We ran PBEsol on ordered Sc0.5In0.5N [R-3m, no. 166] and found that its average high-frequency dielectric constant is 9.342, its static refractive index n(0) averaged over directions is 3.057 and its signed birefringence (n_ε − n_ω) is -0.072.

We ran PBE on Nb substituting for Sn in ilmenite-type MnSnO3 [R-3] (1 in 8) and found that its calculated occupied-unoccupied gap is 0.000 eV and its calculated largest energy gap near the Fermi level is 0.374 eV.

We ran optB86b-vdW on the (100) surface of Ta2AsP [Imm2] (10.1 Å film) and found that its density of states N(E) averaged over approximately E_F ± 0.2 eV is 0.452 states/eV per atom.

When ordered Si0.5Ge0.25Sn0.25 [Cm, no. 8] is calculated with PBE (remark: doubtful: it includes the strain energy of another functional's geometry), the formation energy is 0.1 eV/atom.

We ran r2SCAN on the MgAs2O6(100) surface [P4_2/mnm, no. 136] (6.7 Å slab) and found that its CBM depth below vacuum is 6.1 eV.

When the point defect V_Mn^{0} in MnGa4 [Im-3m, no. 229] (in the manganese-rich limit, using a cell of 30 atoms) is calculated with PBE, the formation energy E_f is 2.3 eV.

When Fe substituting for Mn in MnN2O6 [Pa-3] (1 in 4) is calculated with PBEsol (remark: doubtful), the substitution energy E_sub is 1.2 eV.

When the point defect V_Si^{0} in hexagonal diamond Si (36-atom host supercell, chemical potentials taken from the elemental phases) is calculated with LDA (remark: doubtful: it includes the strain energy of another functional's geometry), the formation energy E_f is 3.6 eV. Experimentally, Si (Fd-3m) has a vacancy formation energy of 3.6 eV (EPR).

We ran PBE on MgZn5O6 [P-3m1, no. 164] (remark: doubtful) and found that its static k value is 26.

When the point defect Co_Ag (next to 3 F and 2 N) in Ag2Nb2N3F3 [C2, no. 5] (12.5% Co doping) is calculated with r2SCAN+rVV10, the net spin magnetic moment per cell is 2 μ_B and the largest local magnetic moment (spin contribution) is 1.897 μ_B.

We ran LDA on Hf2AlRu3 [P-3m1, no. 164] and found that its average volume per atom is 15 Å3/atom.

We ran r2SCAN on the antifluorite Na2Se(110) surface (9.7 Å slab) and found that its surface energy per unit area is 0.4 J/m^2.

We ran PBE on the point defect V_C^{0} in ζ-Fe2N-type W2C (24-atom supercell) and found that its density of states N(E) averaged over approximately E_F ± 0.4 eV is 0.497 states/eV per atom.

We ran PBE on the point defect Sn_As (site 3 of 3) in Al6PAs3Sb2 [P1, no. 1] (substituted fraction x = 1/6) and found that its substitution energy E_sub is 2.0 eV.

We ran LDA (VWN) on the LiPd(11-20) surface [P-6m2, no. 187] (8.2 Å slab) (remark: doubtful: it includes the strain energy of another functional's geometry) and found that its surface energy per unit area is 1.5 J/m^2.

When a freestanding sheet of MoSeTe [P6_3mc, no. 186] (1-layer) is calculated with PBE+D3(BJ), the formation energy is -0.3 eV/atom.